HSE06 run on zinc-blende GaP (space group F-43m), Si on Ga's site next to interstitial H, charge +1, spin 1/2, about C3v symmetry, nucleus: Si with 1 H at 1.63 Å and 3 P at 2.24 Å, part of the defect, 3.25 Å from the atom with the most spin (remark: this charge is never the stable one) finished: Voronoi spin population of the atom = 0.216 electrons, s contribution to the site's PAW-sphere spin magnetisation = 0.034 electrons, net p-electron spin within the atom's projector augmented-wave sphere = 0.128 electrons, atomic d spin population ρ_d (PAW sphere) = 0.001 electrons
r²SCAN on HSE06 geometries run on 3C-silicon carbide, Rh_Si, 3C polytype, charge -1, spin 1, about Cs symmetry, nucleus: C with 3 Si at 1.84 to 1.87 Å and 1 Rh at 2.02 Å, 2.02 Å from the atom with the most spin, the higher in isotropic coupling's size of 2 such (remark: the ground state is unsure) finished: Voronoi spin population of the atom = 0.114 electrons